[r²SCAN+rVV10 with HSE06 band edges] Ti(10-10) [P63/mmc] on top of SrS(100) [Fm-3m] (remark: this method failed a lab check: a barrier's change between two metals on one substrate): electron barrier = 0.0770 eV, hole barrier = 3.34 eV
[r²SCAN+rVV10 with HSE06 band edges] Pm-3m NiAl(110) on Fm-3m Rb2Se(110) (remark: this method failed a lab check: a barrier's change between two metals on one substrate): electron barrier = 0.933 eV, hole barrier = 1.70 eV
[r²SCAN+rVV10 with HSE06 band edges] Hf(10-10) [P63/mmc] on top of Ag2BaSnS4(001) [I222], fit 2 (remark: this method failed a lab check: a barrier's change between two metals on one substrate): electron barrier = 0.682 eV, hole barrier = 0.639 eV
[r²SCAN with HSE06 band edges] YSi on AlAs(110) (remark: this method failed a lab check: a barrier's change between two contacts on one III–V crystal; this method failed a lab check: a barrier's change between two nitrides or other such compounds on Si or Ge): electron barrier = 0.587 eV, hole barrier = 1.41 eV
[r²SCAN+rVV10 with HSE06 band edges] ZrH2(101) [I4/mmm] on top of Ba3P4(100) [Fdd2], fit 3 (remark: this method failed a lab check: a barrier's change between two metals on one substrate): electron barrier = 0.313 eV, hole barrier = 0.758 eV
[r²SCAN+rVV10 with HSE06 band edges] TaB2(10-12) [P6/mmm] on top of Cu2ZnSiS4(110) [Pmn21] (remark: this method failed a lab check: a barrier's change between two metals on one substrate): electron barrier = 1.86 eV, hole barrier = 0.839 eV
[r²SCAN with HSE06 band edges] Be on InAlAs2(110) (remark: this method failed a lab check: a barrier's change between two contacts on one III–V crystal; this method failed a lab check: a barrier's change between two nitrides or other such compounds on Si or Ge): electron barrier = 0.248 eV, hole barrier = 1.11 eV
[r²SCAN+rVV10 with HSE06 band edges] SrHg(100) [Pm-3m] on top of CdAs2O6(10-10) [P-31m] (remark: this method failed a lab check: a barrier's change between two metals on one substrate): electron barrier = -0.111 eV, hole barrier = 4.33 eV
[r²SCAN+rVV10 with HSE06 band edges] P4/mmm MnIr(112) on P2/c Lu2WO6(001) (remark: this method failed a lab check: a barrier's change between two metals on one substrate): electron barrier = 1.97 eV, hole barrier = 2.77 eV
[r²SCAN+rVV10 with HSE06 band edges] P63/mmc Pt2B(0001) on I4/mcm CsN3(100) (remark: this method failed a lab check: a barrier's change between two metals on one substrate): electron barrier = 2.31 eV, hole barrier = 3.09 eV
[r²SCAN+rVV10 with HSE06 band edges] Pb(001) deposited on SrHfO3(001): electron barrier = 2.06 eV
[r²SCAN+rVV10 with HSE06 band edges] MoP2(111) [Cmc21] on top of Sb2Se3(100) [Pnma] (remark: this method failed a lab check: a barrier's change between two metals on one substrate): electron barrier = 0.768 eV, hole barrier = 0.573 eV
[r²SCAN+rVV10 with HSE06 band edges] Fm-3m Au(111) on C2/c Bi2Ti4O11(201) (remark: this method failed a lab check: a barrier's change between two metals on one substrate): electron barrier = 0.546 eV, hole barrier = 3.01 eV
[r²SCAN+rVV10 with HSE06 band edges] MgPd(110) [Pm-3m] on top of Bi4Si3O12(110) [I-43d] (remark: this method failed a lab check: a barrier's change between two metals on one substrate): electron barrier = 1.91 eV, hole barrier = 2.92 eV
[r²SCAN+rVV10 with HSE06 band edges] Sn(110) [I41/amd] on top of SrBiO3(10-1) [P21/c] (remark: this method failed a lab check: a barrier's change between two metals on one substrate): electron barrier = 0.202 eV, hole barrier = 0.888 eV
[r²SCAN+rVV10 with HSE06 band edges] TaRu(101) [P4/mmm] on top of SrBi2O4(100) [C2/m] (remark: this method failed a lab check: a barrier's change between two metals on one substrate): electron barrier = 0.513 eV, hole barrier = 3.02 eV